DFT results

Cu6MnWSe8 (space group P-4m2)
functional: DFT (r2SCAN)
formation energy per atom: -0.37 eV/atom

tetragonal CrFePt₂ (space group I4̄m2)
functional: DFT (r2SCAN)
formation energy per atom: -0.33 eV/atom

tetragonal La₂MnPt₄Sn₃ (space group P4̄m2)
functional: DFT (r2SCAN)
formation energy per atom: -0.94 eV/atom

tetragonal Sc₅Mg₂RhPt₂ (space group P4/mbm)
functional: DFT (r2SCAN)
formation energy per atom: -0.78 eV/atom

monoclinic KCaHgCl₅ (space group C2/c)
functional: r²SCAN+rVV10
formation energy per atom: -1.91 eV/atom

trigonal TlEu₂Br₆ (space group P3̄1m)
functional: r²SCAN+rVV10
formation energy per atom: -1.86 eV/atom

tetragonal RhPtZnAl (space group P4mm)
functional: DFT (r2SCAN)
formation energy per atom: -0.87 eV/atom

orthorhombic HfNTe (space group Pmmn)
functional: r²SCAN+rVV10
formation energy per atom: -1.32 eV/atom

hexagonal UAuSn (space group P6₃/mmc)
functional: DFT (r2SCAN)
formation energy per atom: -0.42 eV/atom

monoclinic Ca₂SnIrO₆ (space group P2₁/c)
functional: DFT (r2SCAN)
formation energy per atom: -2.14 eV/atom

cubic TiCrFeGa (space group F4̄3m)
functional: DFT (r2SCAN)
formation energy per atom: -0.22 eV/atom

tetragonal Sr₂Cu₃ZnGe₄ (space group P4̄m2)
functional: DFT (r2SCAN)
formation energy per atom: -0.39 eV/atom